First-principles data

amorphous hydrogenated silicon nitride (SiN:H) with 20 atomic percent hydrogen (simulation cell Si₄₄N₆₂H₂₆), one H2 molecule by PBE0-D3(BJ) on r²SCAN+rVV10 geometries (remark: not checked against measurements; the glass is a bond-switching model) -> dissolution energy at the most favourable site (referenced to the free gas, negative for binding, 5-cell median) -0.12 eV
hydrogenated amorphous carbon (a-C:H) with 36% H (modelled as C96H54), one triplet O2 molecule by rev-vdW-DF2 on r²SCAN+rVV10 geometries (remark: not checked against measurements; the glass is a bond-switching model; the search can miss sites where the gas takes an electron or reacts; in some cells another electronic state may be lower) -> dissolution energy at the most favourable site (referenced to the free gas, negative for binding, 5-cell median) -0.33 eV
amorphous phase of SiO₂, one NO molecule by r²SCAN+rVV10 (remark: not checked against measurements; a learned potential made the glass; the search can miss sites where the gas takes an electron or reacts) -> dissolution energy at the most favourable site (referenced to the free gas, negative for binding, 5-cell median) -0.35 eV, E_sol + ΔZPE (lowest-energy site, free-gas reference, negative if bound, median of 5 cells) -0.32 eV
porous carbon-doped oxide (SiCOH) with a methyl-to-silicon ratio of 2:3 (Si₂₇C₁₈O₄₅H₅₄ supercell), one Ne atom by rev-vdW-DF2 on r²SCAN+rVV10 geometries (remark: not checked against measurements; the glass is a bond-switching model) -> dissolution energy at the most favourable site (referenced to the free gas, negative for binding, 5-cell median) -0.08 eV